Calculated properties

With BLYP, we obtain for Ga2B2N3Sb in #160 a theoretical band gap of 0.00 eV. With OFR2, we obtain for BrF5 (bromine(V) fluoride) in #36 a mean electron mass of 3.11 electron masses. With r2SCAN+D3(BJ)-ATM, we obtain for MoGe2 in P6222 (+1.5% biaxial strain in the (0001) plane) an energy relative to the unstrained cell of 6.556 meV/atom and a mean in-plane stress, positive in tension of 4.551 GPa. Calculations on Ti2Ag3 in #139 (pressure: 5 GPa) with DFT-HSE06 yield a density of states within about 0.2 eV of the Fermi level of 0.428 states/eV per atom, a spin polarisation near the Fermi level of -3.49 % and a largest spin moment on one atom of 0.966 μB. Calculations on InSb in Cmcm (+4.5% shear strain between [010] and [100]) with TM (remark: doubtful: it relaxed to a cell whose proportions differ from the given one's by over 8%) yield a density of states within about 0.4 eV of the Fermi level of 0.379 states/eV per atom, an energy relative to the unstrained cell of 5.617 meV/atom and a shear stress of 1.421 GPa. With WC, we obtain for NiAuIn in #74 (uniaxially strained by +1.6% along [010], zero transverse strain) a density of states within about 0.2 eV of the Fermi level of 0.459 states/eV per atom, an energy relative to the unstrained cell of 1.875 meV/atom and a uniaxial stress, positive in tension of 2.111 GPa. Calculations on CrNi6Ge in #123 with DFT-PBEsol yield an energy of formation of -0.17 eV per atom. With r2SCAN+rVV10, we obtain for WIn2OF5 in I4mm a theoretical band gap of 0.00 eV.